First-principles data

r2SCAN with spin–orbit coupling predicts that holes in BiAsSe3 [R3m] (remark: The undoped crystal's own electrons and holes change the coefficient by 10 μV/K or more up to 10¹⁹ per cm³ at 600 K and up to 10²⁰ at 900 K, and the second set's often at heavier doping and lower temperature too. Those values, of which some even have their sign reversed, hang on the gap, and on giving electrons and holes the same relaxation time. r2SCAN usually makes a gap too narrow. HSE06 gives these bands a gap of 0.46 eV) has an absolute Seebeck coefficient S(T = 300 K) at doping level N = 1e+18 cm⁻³ of 505 μV/K, an absolute Seebeck coefficient S(T = 300 K) at doping level N = 1e+19 cm⁻³ of 320 μV/K, an absolute Seebeck coefficient S(T = 300 K) at doping level N = 1e+20 cm⁻³ of 171 μV/K and an absolute Seebeck coefficient S(T = 300 K) at doping level N = 1e+21 cm⁻³ of 46 μV/K.

r2SCAN with spin–orbit coupling gives electrons in Cu2C3N3H3I2 [Cmc21] (remark: The undoped crystal's own electrons and holes change the coefficient by 10 μV/K or more up to 10¹⁹ per cm³ at 900 K, and the second set's often at heavier doping and lower temperature too. Those values, of which some even have their sign reversed, hang on the gap, and on giving electrons and holes the same relaxation time. r2SCAN usually makes a gap too narrow. HSE06 gives these bands a gap of 2.00 eV) an absolute Seebeck coefficient S(T = 300 K) at doping level N = 1e+18 cm⁻³ of -660 μV/K, an absolute Seebeck coefficient S(T = 300 K) at doping level N = 1e+19 cm⁻³ of -462 μV/K, an absolute Seebeck coefficient S(T = 300 K) at doping level N = 1e+20 cm⁻³ of -267 μV/K and an absolute Seebeck coefficient S(T = 300 K) at doping level N = 1e+21 cm⁻³ of -93 μV/K.

HSE06 with spin–orbit coupling gives holes in BaIn(BF$_{4}$)F$_{2}$ [#1] an absolute Seebeck coefficient S(T = 300 K) at doping level N = 1e+18 cm⁻³ of 706 μV/K, an absolute Seebeck coefficient S(T = 300 K) at doping level N = 1e+19 cm⁻³ of 508 μV/K, an absolute Seebeck coefficient S(T = 300 K) at doping level N = 1e+20 cm⁻³ of 310 μV/K and an absolute Seebeck coefficient S(T = 300 K) at doping level N = 1e+21 cm⁻³ of 120 μV/K.

r2SCAN with spin–orbit coupling predicts that holes in Ti$_{3}$GeO$_{8}$ [#21] has an absolute Seebeck coefficient S(T = 300 K) at doping level N = 1e+18 cm⁻³ of 713 μV/K, an absolute Seebeck coefficient S(T = 300 K) at doping level N = 1e+19 cm⁻³ of 515 μV/K, an absolute Seebeck coefficient S(T = 300 K) at doping level N = 1e+20 cm⁻³ of 318 μV/K and an absolute Seebeck coefficient S(T = 300 K) at doping level N = 1e+21 cm⁻³ of 140 μV/K.

HSE06 with spin–orbit coupling predicts that electrons in Zr3Pd4As4 [Pm] has an absolute Seebeck coefficient S(T = 300 K) at doping level N = 1e+18 cm⁻³ of -3 μV/K, an absolute Seebeck coefficient S(T = 300 K) at doping level N = 1e+19 cm⁻³ of -3 μV/K, an absolute Seebeck coefficient S(T = 300 K) at doping level N = 1e+20 cm⁻³ of -4 μV/K and an absolute Seebeck coefficient S(T = 300 K) at doping level N = 1e+21 cm⁻³ of -12 μV/K.

r2SCAN with spin–orbit coupling predicts that holes in Bi$_{2}$TeO$_{6}$ [#64] has an absolute Seebeck coefficient S(T = 300 K) at doping level N = 1e+18 cm⁻³ of 709 μV/K, an absolute Seebeck coefficient S(T = 300 K) at doping level N = 1e+19 cm⁻³ of 511 μV/K, an absolute Seebeck coefficient S(T = 300 K) at doping level N = 1e+20 cm⁻³ of 312 μV/K and an absolute Seebeck coefficient S(T = 300 K) at doping level N = 1e+21 cm⁻³ of 118 μV/K.

HSE06 with spin–orbit coupling gives holes in double perovskite La$_{2}$MgSnO$_{6}$ an absolute Seebeck coefficient S(T = 300 K) at doping level N = 1e+18 cm⁻³ of 554 μV/K, an absolute Seebeck coefficient S(T = 300 K) at doping level N = 1e+19 cm⁻³ of 358 μV/K, an absolute Seebeck coefficient S(T = 300 K) at doping level N = 1e+20 cm⁻³ of 182 μV/K and an absolute Seebeck coefficient S(T = 300 K) at doping level N = 1e+21 cm⁻³ of 109 μV/K.

r2SCAN with spin–orbit coupling predicts that holes in omeiite (OsAs$_{2}$) (remark: The undoped crystal's own electrons and holes change the coefficient by 10 μV/K or more up to 10¹⁸ per cm³ at 600 K and up to 10¹⁹ at 900 K, and the second set's often at heavier doping and lower temperature too. Those values, of which some even have their sign reversed, hang on the gap, and on giving electrons and holes the same relaxation time. r2SCAN usually makes a gap too narrow. HSE06 gives these bands a gap of 1.20 eV) has an absolute Seebeck coefficient S(T = 300 K) at doping level N = 1e+18 cm⁻³ of 636 μV/K, an absolute Seebeck coefficient S(T = 300 K) at doping level N = 1e+19 cm⁻³ of 438 μV/K, an absolute Seebeck coefficient S(T = 300 K) at doping level N = 1e+20 cm⁻³ of 244 μV/K and an absolute Seebeck coefficient S(T = 300 K) at doping level N = 1e+21 cm⁻³ of 83 μV/K.

HSE06 with spin–orbit coupling predicts that electrons in Cd3ZnS4 [P-43m] has an absolute Seebeck coefficient S(T = 300 K) at doping level N = 1e+18 cm⁻³ of -274 μV/K, an absolute Seebeck coefficient S(T = 300 K) at doping level N = 1e+19 cm⁻³ of -107 μV/K and an absolute Seebeck coefficient S(T = 300 K) at doping level N = 1e+20 cm⁻³ of -28 μV/K.

r2SCAN with spin–orbit coupling predicts that holes in rock-salt GaN (remark: The undoped crystal's own electrons and holes change the coefficient by 10 μV/K or more up to 10¹⁸ per cm³ at 900 K, and the second set's often at heavier doping and lower temperature too. Those values hang on the gap, and on giving electrons and holes the same relaxation time. r2SCAN usually makes a gap too narrow. HSE06 gives these bands a gap of 1.90 eV) has an absolute Seebeck coefficient S(T = 300 K) at doping level N = 1e+18 cm⁻³ of 724 μV/K, an absolute Seebeck coefficient S(T = 300 K) at doping level N = 1e+19 cm⁻³ of 526 μV/K, an absolute Seebeck coefficient S(T = 300 K) at doping level N = 1e+20 cm⁻³ of 329 μV/K and an absolute Seebeck coefficient S(T = 300 K) at doping level N = 1e+21 cm⁻³ of 150 μV/K.

HSE06 with spin–orbit coupling predicts that holes in KBiSe2 [R-3m] has an absolute Seebeck coefficient S(T = 300 K) at doping level N = 1e+18 cm⁻³ of 753 μV/K, an absolute Seebeck coefficient S(T = 300 K) at doping level N = 1e+19 cm⁻³ of 555 μV/K, an absolute Seebeck coefficient S(T = 300 K) at doping level N = 1e+20 cm⁻³ of 356 μV/K and an absolute Seebeck coefficient S(T = 300 K) at doping level N = 1e+21 cm⁻³ of 161 μV/K.

r2SCAN with spin–orbit coupling predicts that electrons in the conduction band of ordered MgSe$_{0.75}$S$_{0.25}$ [#221] has an absolute Seebeck coefficient S(T = 300 K) at doping level N = 1e+18 cm⁻³ of -349 μV/K, an absolute Seebeck coefficient S(T = 300 K) at doping level N = 1e+19 cm⁻³ of -167 μV/K and an absolute Seebeck coefficient S(T = 300 K) at doping level N = 1e+20 cm⁻³ of -77 μV/K.

r2SCAN with spin–orbit coupling predicts that holes in La2Te2S [Cmc21] has an absolute Seebeck coefficient S(T = 300 K) at doping level N = 1e+18 cm⁻³ of 560 μV/K, an absolute Seebeck coefficient S(T = 300 K) at doping level N = 1e+19 cm⁻³ of 364 μV/K, an absolute Seebeck coefficient S(T = 300 K) at doping level N = 1e+20 cm⁻³ of 188 μV/K and an absolute Seebeck coefficient S(T = 300 K) at doping level N = 1e+21 cm⁻³ of 63 μV/K.

r2SCAN with spin–orbit coupling predicts that electrons in the conduction band of BiMg$_{2}$ScO$_{6}$ [#146] has an absolute Seebeck coefficient S(T = 300 K) at doping level N = 1e+18 cm⁻³ of -427 μV/K, an absolute Seebeck coefficient S(T = 300 K) at doping level N = 1e+19 cm⁻³ of -235 μV/K, an absolute Seebeck coefficient S(T = 300 K) at doping level N = 1e+20 cm⁻³ of -83 μV/K and an absolute Seebeck coefficient S(T = 300 K) at doping level N = 1e+21 cm⁻³ of -40 μV/K.

HSE06 with spin–orbit coupling predicts that electrons in the conduction band of SrHgO$_{2}$ [#166] has an absolute Seebeck coefficient S(T = 300 K) at doping level N = 1e+18 cm⁻³ of -613 μV/K, an absolute Seebeck coefficient S(T = 300 K) at doping level N = 1e+19 cm⁻³ of -415 μV/K, an absolute Seebeck coefficient S(T = 300 K) at doping level N = 1e+20 cm⁻³ of -224 μV/K and an absolute Seebeck coefficient S(T = 300 K) at doping level N = 1e+21 cm⁻³ of -78 μV/K.

r2SCAN with spin–orbit coupling gives electrons in the conduction band of Sr$_{2}$Bi$_{2}$O$_{2}$S$_{3}$ [#12] an absolute Seebeck coefficient S(T = 300 K) at doping level N = 1e+18 cm⁻³ of -540 μV/K, an absolute Seebeck coefficient S(T = 300 K) at doping level N = 1e+19 cm⁻³ of -345 μV/K, an absolute Seebeck coefficient S(T = 300 K) at doping level N = 1e+20 cm⁻³ of -173 μV/K and an absolute Seebeck coefficient S(T = 300 K) at doping level N = 1e+21 cm⁻³ of -36 μV/K.

HSE06 with spin–orbit coupling predicts that holes in RbYTe2 [P63/mmc] has an absolute Seebeck coefficient S(T = 300 K) at doping level N = 1e+18 cm⁻³ of 459 μV/K, an absolute Seebeck coefficient S(T = 300 K) at doping level N = 1e+19 cm⁻³ of 263 μV/K, an absolute Seebeck coefficient S(T = 300 K) at doping level N = 1e+20 cm⁻³ of 82 μV/K and an absolute Seebeck coefficient S(T = 300 K) at doping level N = 1e+21 cm⁻³ of 26 μV/K.

r2SCAN with spin–orbit coupling gives electrons in the conduction band of GeOF$_{2}$ [#52] an absolute Seebeck coefficient S(T = 300 K) at doping level N = 1e+18 cm⁻³ of -433 μV/K, an absolute Seebeck coefficient S(T = 300 K) at doping level N = 1e+19 cm⁻³ of -240 μV/K and an absolute Seebeck coefficient S(T = 300 K) at doping level N = 1e+20 cm⁻³ of -85 μV/K.

HSE06 with spin–orbit coupling predicts that electrons in Y2Cl3 [C2/m] has an absolute Seebeck coefficient S(T = 300 K) at doping level N = 1e+18 cm⁻³ of -624 μV/K, an absolute Seebeck coefficient S(T = 300 K) at doping level N = 1e+19 cm⁻³ of -426 μV/K, an absolute Seebeck coefficient S(T = 300 K) at doping level N = 1e+20 cm⁻³ of -237 μV/K and an absolute Seebeck coefficient S(T = 300 K) at doping level N = 1e+21 cm⁻³ of -98 μV/K.

HSE06 with spin–orbit coupling predicts that electrons in the conduction band of NaSrAs [#189] has an absolute Seebeck coefficient S(T = 300 K) at doping level N = 1e+18 cm⁻³ of -247 μV/K, an absolute Seebeck coefficient S(T = 300 K) at doping level N = 1e+19 cm⁻³ of -90 μV/K and an absolute Seebeck coefficient S(T = 300 K) at doping level N = 1e+20 cm⁻³ of -29 μV/K.

r2SCAN with spin–orbit coupling gives holes in NASICON-type AgZr$_{2}$(PO$_{4}$)$_{3}$ (remark: The holes are so heavy that they may hop rather than move in bands, which the calculation assumes) an absolute Seebeck coefficient S(T = 300 K) at doping level N = 1e+18 cm⁻³ of 695 μV/K, an absolute Seebeck coefficient S(T = 300 K) at doping level N = 1e+19 cm⁻³ of 497 μV/K, an absolute Seebeck coefficient S(T = 300 K) at doping level N = 1e+20 cm⁻³ of 303 μV/K and an absolute Seebeck coefficient S(T = 300 K) at doping level N = 1e+21 cm⁻³ of 135 μV/K.

r2SCAN with spin–orbit coupling predicts that holes in BiSbS$_{3}$ [#62] (remark: The undoped crystal's own electrons and holes change the coefficient by 10 μV/K or more up to 10¹⁸ per cm³ at 900 K, and the second set's often at heavier doping and lower temperature too. Those values hang on the gap, and on giving electrons and holes the same relaxation time. r2SCAN usually makes a gap too narrow. HSE06 gives these bands a gap of 1.39 eV) has an absolute Seebeck coefficient S(T = 300 K) at doping level N = 1e+18 cm⁻³ of 662 μV/K, an absolute Seebeck coefficient S(T = 300 K) at doping level N = 1e+19 cm⁻³ of 464 μV/K, an absolute Seebeck coefficient S(T = 300 K) at doping level N = 1e+20 cm⁻³ of 267 μV/K and an absolute Seebeck coefficient S(T = 300 K) at doping level N = 1e+21 cm⁻³ of 87 μV/K.

r2SCAN with spin–orbit coupling predicts that electrons in the conduction band of AgBi$_{2}$S$_{3}$Cl [#11] (remark: The undoped crystal's own electrons and holes change the coefficient by 10 μV/K or more up to 10¹⁹ per cm³ at 900 K, and the second set's often at heavier doping and lower temperature too. Those values hang on the gap, and on giving electrons and holes the same relaxation time. r2SCAN usually makes a gap too narrow. HSE06 gives these bands a gap of 1.16 eV) has an absolute Seebeck coefficient S(T = 300 K) at doping level N = 1e+18 cm⁻³ of -407 μV/K, an absolute Seebeck coefficient S(T = 300 K) at doping level N = 1e+19 cm⁻³ of -219 μV/K, an absolute Seebeck coefficient S(T = 300 K) at doping level N = 1e+20 cm⁻³ of -92 μV/K and an absolute Seebeck coefficient S(T = 300 K) at doping level N = 1e+21 cm⁻³ of -24 μV/K.

r2SCAN with spin–orbit coupling gives holes in BaBiO$_{2}$(NO$_{3}$) [#8] an absolute Seebeck coefficient S(T = 300 K) at doping level N = 1e+18 cm⁻³ of 616 μV/K, an absolute Seebeck coefficient S(T = 300 K) at doping level N = 1e+19 cm⁻³ of 418 μV/K, an absolute Seebeck coefficient S(T = 300 K) at doping level N = 1e+20 cm⁻³ of 227 μV/K and an absolute Seebeck coefficient S(T = 300 K) at doping level N = 1e+21 cm⁻³ of 73 μV/K.